First-principles data

1. cubic yttrium oxide [Ia-3], hafnium–nitrogen defect pair (Hf(Y)–N(O)), charge -1, spin 1/2, on the Y site with 6 O at a mean 2.28 Å, about C1 symmetry, nucleus: Y with 6 O at 2.24 to 2.38 Å, 3.81 Å from the atom with the most spin: DD-PBE0 on HSE06 geometries (remark: hardly checked against measurements for such a metal; the orbital term is left out, and may be large; the isotropic part lacks core polarization) isotropic hyperfine constant a of yttrium-89 -21.6 MHz, A_dip(⁸⁹Y) (A∥ = A_iso + 2A_dip) -2.64 MHz